* triclinic Sr(HSeO3)2 (P-1): r²SCAN+rVV10 Pugh ratio (K/G) 1.92, longitudinal speed of sound 3.82 km s⁻¹, shear sound velocity 2.12 km s⁻¹, average elastic wave velocity vm 2.36 km s⁻¹, TD 296 K, minimum phonon thermal conductivity 0.79 W m-1 K-1
* monoclinic Ag(BF4)2 (C2/m): r²SCAN+rVV10 E_f -2.56 eV atom⁻¹